Computed values

DFT (r2SCAN) predicts that NbW₈Cr intermetallic in P4/mmm has a shear modulus of elasticity of 137 GPa and a modulus of elasticity in tension of 356 GPa.